Simulation summary

When randomly placed Mo vacancies in MoSi2 (I4/mmm) (3.2 per 100 lattice sites, or 10% of the Mo sites) is calculated with r2SCAN on PBEsol geometries, the density of states at the Fermi level is 0.076 states/(eV atom).

We ran DFT-HSE06 on the (C_Si + Coᵢ) complex in c-Si (charge 0, spin 1/2, about C2v symmetry, nucleus: Si with 4 Si at 2.35 to 2.40 Å and 1 Co at 2.50 Å, 2.5 Å from the atom with the most spin) (remark: the isotropic part lacks core polarization) and found that its isotropic ²⁹Si hyperfine coupling a is -3.72 MHz and its axial ²⁹Si hyperfine coupling b (A∥ = a + 2b) is 1.41 MHz.

We ran PBE0-D3(BJ)//ωB97X-D3(BJ) on the reactant complex (RC) of the protolysis AlCl₃(g) + HI(g) → AlCl₂I(g) + HCl(g) (singlet) (remark: not checked against measurements) and found that its enthalpy at 298 K relative to the separated reactants is -38.6 kJ/mol.

When F migration by the interstitial mechanism in zinc-blende ZnS (F-43m) (path: the lowest for long-range travel, charge -1) is calculated with DFT-PBEsol (remark: not checked against measurements), the lowest principal value of the saddle's elastic dipole less the ground state's orientation average (positive if it expands the crystal) is -4.2 eV, the middle principal value of the saddle's elastic dipole less the ground state's orientation average (positive if it expands the crystal) is -2.3 eV and the highest principal value of the saddle's elastic dipole less the ground state's orientation average (positive if it expands the crystal) is 2.8 eV.

When one Cu atom on free-standing graphene with a single C vacancy, at 6% biaxial tension is calculated with r2SCAN+rVV10 (remark: not checked against measurements; leaving the opening costs more), the barrier to pass through the sheet from where it lands is 0.22 eV.

When the (B_Si + Naᵢ) complex in low quartz (SiO₂) (charge 0) is calculated with DFT-r2SCAN (remark: such values missed their lab check), the initial-state Si 2p binding-energy shift from the perfect crystal (one atom 4.1 Å from the defect's centre) is 0.48 eV.

When gaseous GeH3(OMe) (name: methoxygermane) is calculated with PBE0-D3(BJ)//ωB97X-D3(BJ) (remark: not checked against measurements), the vertical ionization energy is 9.95 eV and the adiabatic ionization energy is 9.40 eV.

When zinc and zirconium co-doped zinc blende GaN, 12.5 at.% Zn and 12.5 at.% Zr on the cation sublattice (stress-free, one quasi-random Ga36Zn6Zr6N48 cell) is calculated with HSE06 on r2SCAN+rVV10 geometries (remark: not checked against measurements), the energy relative to the wurtzite phase is 11.8 meV per formula unit.

We ran PBE0-D3(BJ) on gaseous Mo(OiPr)4 (remark: a ground state's spin is unsure) and found that its shortest Mo-O distance (centre to ligand) is 1.883 Å, its longest Mo-O distance (centre to ligand) is 1.925 Å, its intrinsic atomic orbital charge on the central Mo is 1.54 e and its Bader charge on the central Mo is 2.22 e.

When a Zn atom (neighbours O at 1.93, 1.99 and 2.01 Å; nearest metal Zn at 2.81 Å; 2.44 Å from the defect) at an O vacancy holding one H (charge 0; as H on metal; the missing O was bonded to 5 Zn; nearest metals Zn at 2.0 Å, Zn at 2.2 Å, Zn at 2.2 Å, Zn at 2.4 Å and Zn at 2.4 Å) in gallium zinc oxide (amorphous, 1 Ga per 5 Zn) is calculated with DFT-r2SCAN (remark: not checked against measurements; a learned potential made the glass; it may ionize in a larger cell; the isotropic part lacks core polarization; this form is never the stable one in HSE06), the isotropic ⁶⁷Zn hyperfine coupling is 226 MHz, the principal ⁶⁷Zn hyperfine value (smallest in size) is 216 MHz, the principal ⁶⁷Zn hyperfine value (middle in size) is 218 MHz and the principal ⁶⁷Zn hyperfine value (largest in size) is 243 MHz.

When the Bᵢ defect in fcc Cu (in the lowest form on its migration path) is calculated with DFT-r2SCAN (remark: the same calculation in PBEsol missed its lab check), the relaxation volume is 9.9 Å³.

When an N atom (bonded to 2 C and Hf; N-C 1.45 Å, N-Hf 2.09 Å) of intact adsorbed HfCp(NMe2)3 on (111) surface of iridium with 25% of its fcc hollows occupied by oxygen in a 2×2 superstructure (coverage 0.98 per nm²) is calculated with r2SCAN on r2SCAN+rVV10 geometries (remark: the hole is probably overscreened in this small cell; a charge-transfer final state, so the main line may lie higher), the Bader charge of N (with the core hole, counting its charge) is -1.18 e and the adsorbate's gain of Bader electrons with the core hole (which overstates the charge transfer) is 0.67.

We ran PBEsol ΔSCF on r2SCAN+rVV10 geometries on a surface Si atom (bonded to 4 Ni and Si, and to W of the adsorbate; 0.1 Å above the adsorbate-free surface's top heavy atom) beside reacted WCl6 (split into Cl4W (on Ni and Si) and 2 × Cl (on Si)) on bare NiSi(010), in the setting Pnma, whose b is the shortest axis (coverage 0.89 per nm²) (remark: its lab check passed, but had no case like this; the thin slab distorts; the surface is metastable, as it has a lower form; other products may be lower) and found that its core-level Si 2p3/2 binding energy (from the Fermi level, calibrated to one measured line) is 99.32 eV and its core-level Si 2p3/2 binding-energy shift (relative to the substrate's own line) is -0.44 eV.

When gaseous B(SH)⁻ (doublet, anion of: (sulfanyl)boron) is calculated with ωB97X-D3(BJ), the B-S distance is 1.815 Å.

When a C atom (bonded to 3 H and Ga; C-Ga 2.01 Å) of intact adsorbed GaMe3 on bare non-crystalline InGaZnO₄ (coverage 0.86 per nm²) is calculated with r2SCAN+rVV10 (remark: one small patch, and a learned potential made the glass; at best metastable, as a reacted form is lower), the shortest bond length C-H is 1.09 Å, the longest bond length C-H is 1.10 Å and the height above the adsorbate-free surface's top heavy atom is 1.3 Å.

We ran rev-vdW-DF2 on the reaction Ru(dmpd)* → Ru* + dmpd* on Ru(0001) (dmpd: 2,4-dimethylpentadienyl) (remark: this method puts whole depositions too far uphill) and found that its reaction energy (each species adsorbed separately) is -0.34 eV.

We ran transition-state theory with Eckart tunneling on PW6B95-D3(BJ)//ωB97X-D3(BJ) on gas-phase ligand exchange between HfF₄ and Al(C₂H₅)₃ to form Hf(C₂H₅)F₃ and Al(C₂H₅)₂F (remark: not checked against measurements; one step's saddle wasn't found in DFT; overstated, as the saddle lies below the reactants; the pair may be trapped as a complex) and found that its log10 of the rate constant in cm³ molecule⁻¹ s⁻¹ (100 °C, high-pressure limit) is -9.8, its log10 of the rate constant in cm³ molecule⁻¹ s⁻¹ (200 °C, high-pressure limit) is -9.8, its log10 of the rate constant in cm³ molecule⁻¹ s⁻¹ (300 °C, high-pressure limit) is -10.2 and its log10 of the rate constant in cm³ molecule⁻¹ s⁻¹ (400 °C, high-pressure limit) is -10.7.

When the Cl–Pd pair (neutral atoms, isolated) (lowest electronic state found, relative to the separate atoms) is calculated with scalar-relativistic CCSD(T) (remark: not checked against measurements), the interaction energy (0.7 Å apart) is 494.5 eV, the interaction energy (0.8 Å apart) is 293.9 eV, the interaction energy (0.9 Å apart) is 174.7 eV, the interaction energy (1 Å apart) is 106.2 eV, the interaction energy (1.1 Å apart) is 65.97 eV and the interaction energy (1.2 Å apart) is 41.18 eV.

We ran HSE06 ΔSCF on a C atom (bonded to 4 Si at 1.75 to 1.93 Å; 1.7 Å from the defect's centre; 2.3 Å into the 4H-SiC from the interface) at a Si dangling bond (backed by three C) (charge +1; 1.1 Å into the 4H-SiC from the interface) in a stack of SiO₂/4H-SiC(11-20) interface (remark: atoms' shifts narrowly missed their lab check; one small model of the interface) and found that its core-level C 1s binding-energy shift (relative to the same atom without the defect) is 1.17 eV.

We ran transition-state theory on optB88-vdW//r2SCAN+rVV10 (no better than guessing on published processes) on the initial uptake of (cyclopentadienyl)trimethoxohafnium after the inhibitor bis(dimethylamino)dimethylsilane (100 Pa; a full layer wherever it stays) on clean copper (111) versus OH-terminated amorphous HfO₂ (6.7 OH/nm²) (precursor at 10 Pa) (remark: r2SCAN+rVV10 missed its lab check on sticking probabilities; first steps on ideal surfaces, not a film's selectivity; one patch of a glass that a learned potential made; the limits are for a further step that takes 1 s or no time; this approach missed its lab check on selectivity; uptake on HfO2 is rough) and found that its lower limit of log10 of the uptake rate on Cu(111) over that on HfO2 (150 °C) is 3.4, its lower limit of log10 of the uptake rate on Cu(111) over that on HfO2 (250 °C) is 1.2, its lower limit of log10 of the uptake rate on Cu(111) over that on HfO2 (350 °C) is -0.5, its upper limit of log10 of the uptake rate on Cu(111) over that on HfO2 (150 °C) is 5.0, its upper limit of log10 of the uptake rate on Cu(111) over that on HfO2 (250 °C) is 4.7 and its upper limit of log10 of the uptake rate on Cu(111) over that on HfO2 (350 °C) is 4.5.

When Si-Si bond cleavage in Si(OH)₂F-SiH₃ (a cluster model of silicon) by HF in aqueous solution (3 further explicit waters, etchant at 1 mol/L, an alternative to the lowest path found, associative path) is calculated with LC-ωPBE-D3(BJ)/SMD//B3LYP-D4 (remark: this method missed its lab check), the Gibbs energy barrier at 25 °C (largest rise from the reactants or any minimum reached first) is 103.9 kJ/mol.

We ran B2GP-PLYP-D3(BJ)//ωB97X-D3(BJ) on the gas-phase electron-impact dissociative ionization e + WF₃Cl₃ → WF₂Cl₃⁺ + F + 2e (remark: not checked against measurements) and found that its thermochemical threshold energy at 0 K is 12.67 eV.

When gaseous ZrMeF3 (name: trifluoro(methyl)zirconium) is calculated with ωB97M-V//ωB97X-D3(BJ), the change in the cation's energy on relaxing from the neutral's geometry is -0.94 eV.

We ran DFT-r2SCAN on an O atom (bonded to 1 In and 3 Zn; 2.71 Å from the defect) at an O vacancy holding one H (charge -1; as H on metal; the missing O was bonded to 1 In and 3 Zn; nearest metals Zn at 1.5 Å, Zn at 1.8 Å, In at 2.0 Å, Zn at 2.5 Å and Zn at 3.1 Å) in amorphous In-Zn oxide (In:Zn = 1:3) (remark: such values missed their lab check; a learned potential made the glass; it may ionize in a larger cell; metals trap two of the electrons, and in HSE06 such forms are almost never as stable as charge +1) and found that its quadrupole coupling C_Q of ¹⁷O is 1.44 MHz and its field-gradient asymmetry η is 0.19.